{"formula": "rhombohedral Bi1 Hg2 O6 Sb1", "sg": "R-3", "xc": "DFT-r2SCAN", "E_f [eV/atom]": -1.05}
{"formula": "tetragonal Au2 Mg1 Si1 Te4", "sg": "I-42m", "xc": "DFT-HSE06", "calculated electronic band gap [eV]": 0.70}
{"formula": "Fe2Co3", "sg": "P3m1", "case": "-2% uniaxial strain along [0001]", "xc": "DFT-PBEsol", "remark": "doubtful", "magnetic moment per atom [μ_B/atom]": 1.89}
{"formula": "C6H8B2Te4", "sg": "P-1", "xc": "HSE06+D3", "volume [Å3/atom]": 17.7}
{"formula": "SeO2", "sg": "P1", "xc": "HSE06+D3(BJ)", "calculated smallest direct gap [eV]": 4.799}
{"formula": "monoclinic Ca2 Cd3 Cu2", "sg": "C2/m", "xc": "DFT-r2SCAN", "mean density of states in a window of roughly ±0.2 eV centred on EF [states/eV per atom]": 0.431}
{"formula": "tetragonal Cs1 H1 I2", "sg": "I4/mcm", "case": "-0.5% uniaxial strain along [100]", "xc": "DFT-r2SCAN", "mh* (harmonic average over directions) [m0]": 0.967, "strain-induced change in total energy [meV/atom]": 0.035, "σ (uniaxial, tension positive) [GPa]": -0.053}
{"formula": "rhombohedral Ag1 Al2 Cu3 Ni2", "sg": "R3m", "xc": "LAK", "mean density of states in a window of roughly ±0.2 eV centred on EF [states/eV per atom]": 0.383}
{"formula": "monoclinic Cd8 S3 Se1 Te4", "sg": "C2", "case": "on the lattice of Hg8SeS3Te4", "xc": "DFT-r2SCAN", "mean nearest-neighbour distance [Å]": 2.653, "average distance from the Cd site to its 4 nearest neighbors [Å]": 2.727}
{"formula": "TaCoCu2", "sg": "Pmmn", "xc": "PBEsol+DMFT", "long-time d-shell moment in the paramagnet (maximum over sites) [Bohr magnetons]": 0.050, "maximum equal-time d-shell moment [Bohr magnetons]": 1.407, "mass enhancement factor": 1.102}
{"formula": "tetragonal Ba3 S4 Sn1", "sg": "P4/mmm", "xc": "mBJ", "mh* (harmonic average over directions) [m0]": 0.292}
{"formula": "C22H25Br2NO2S2Ge", "sg": "P-1", "xc": "HSE06+D3(BJ)", "calculated smallest direct gap [eV]": 2.548}
{"formula": "TiPt7", "sg": "I4/mmm", "case": "+0.5% biaxial strain in the (001) plane", "xc": "EAM (force field)", "strain-induced change in total energy [meV/atom]": 0.450, "mean in-plane stress σ∥ (positive = tensile) [GPa]": 0.933}
{"formula": "triclinic C16H10ZnN4O2", "sg": "P-1", "case": "at 3 GPa", "xc": "HSE06+D3(BJ)", "calculated electronic band gap [eV]": 3.19}
{"formula": "monoclinic Ni1 Sc5", "sg": "C2/m", "xc": "DFT-r2SCAN", "E_f [eV/atom]": -0.13}
{"formula": "NbPtPb", "sg": "P-62m", "xc": "WC", "mean density of states in a window of roughly ±0.2 eV centred on EF [states/eV per atom]": 1.043}
{"formula": "BaSiS3", "sg": "C2/m", "xc": "DFT-r2SCAN", "calculated electronic band gap [eV]": 3.25}
{"formula": "orthorhombic Cd2 Lu1 Pt1", "sg": "Cmcm", "xc": "DFT-r2SCAN", "crystal density [g/cm³]": 11.68, "mean nearest-neighbour distance [Å]": 2.817, "lattice constant a [Å]": 4.017, "lattice constant b [Å]": 9.684, "length of lattice vector c [Å]": 8.693, "average distance from the Lu site to its 13 nearest neighbors [Å]": 3.227}
{"formula": "Tl2NaLaF6", "sg": "I4/m", "xc": "DFT-PBEsol", "remark": "doubtful", "mh* (harmonic average over directions) [m0]": 2.484}
{"formula": "orthorhombic Se5 Sn5 Te1 Zn1", "sg": "Pmm2", "xc": "DFT-r2SCAN", "mean density of states in a window of roughly ±0.4 eV centred on EF [states/eV per atom]": 0.087}
{"formula": "trigonal Re1 Se7 Te1 W3", "sg": "P3m1", "xc": "HSE06+D3(BJ)", "E_f [eV/atom]": -0.47}
{"formula": "SrCo2B2", "sg": "Fddd", "xc": "DFT-r2SCAN", "volume [Å3/atom]": 12.8}
{"formula": "tetragonal Ga2 Se2 Te1", "sg": "I4_1md", "case": "+0.75% biaxial strain in the (001) plane", "xc": "evGW0@r²SCAN", "calculated electronic band gap [eV]": 3.17}
{"formula": "monoclinic Ni3 Sb4", "sg": "C2/m", "case": "at 7.5 GPa", "xc": "DFT-PBEsol", "lattice constant a [Å]": 11.92, "lattice constant b [Å]": 3.943, "length of lattice vector c [Å]": 5.308, "crystal density [g/cm³]": 9.158, "mean nearest-neighbour distance [Å]": 2.534}
{"formula": "rhombohedral Hg3 Mg1 Se2 Te2", "sg": "R3m", "xc": "BEEF-vdW", "volume [Å3/atom]": 33.9}
{"formula": "monoclinic S1 Se3 Te2 Zr3", "sg": "Cm", "xc": "rev-vdW-DF2", "mean density of states in a window of roughly ±0.2 eV centred on EF [states/eV per atom]": 0.167}
{"formula": "monoclinic C3H9ClSi", "sg": "P2_1/m", "xc": "SCAN+rVV10", "calculated smallest direct gap [eV]": 6.449}
{"formula": "LiH2OCl", "sg": "Pmma", "xc": "DFT-r2SCAN", "calculated smallest direct gap [eV]": 6.198}
{"formula": "cubic CH4", "sg": "I-43m", "case": "at 1 GPa", "xc": "DFT (LDA)", "remark": "doubtful", "mh* (harmonic average over directions) [m0]": 1.302}
{"formula": "rhombohedral Cu6 Ni1", "sg": "R-3", "xc": "DFT-PBEsol", "mean density of states in a window of roughly ±0.2 eV centred on EF [states/eV per atom]": 0.381, "Hill shear modulus [GPa]": 65.65, "Hill-averaged Young's modulus [GPa]": 175.4, "elastic tensor component C11 [GPa]": 291.2, "elastic tensor component C12 [GPa]": 132.6, "elastic tensor component C13 [GPa]": 110.2}
{"formula": "tetragonal Fe1 Ni4 Pt4", "sg": "I4/mmm", "case": "-1.6% uniaxial strain along [100]", "xc": "EAM (force field)", "strain-induced change in total energy [meV/atom]": 1.789, "σ (uniaxial, tension positive) [GPa]": -3.007}
{"formula": "orthorhombic Bi1 Sb1 Y2 Zr2", "sg": "Cmcm", "xc": "optB88-vdW", "mean density of states in a window of roughly ±0.4 eV centred on EF [states/eV per atom]": 0.949}